Calculated properties

Crystal  Theory  Result
Mo on W's site in free-standing monolayer WS2 (2H) under 4% biaxial tension  dielectric-dependent range-separated hybrid r2SCAN  charge state with the lowest formation energy at midgap EF 0.00 e; only stable charge state 0.00 e
Ni on Mo's site beside a vacancy of S in free-standing monolayer 2H-MoS2  HSE  charge state with the lowest formation energy at midgap EF 0.00 e; highest stable charge state 1 e; lowest stable charge state -1 e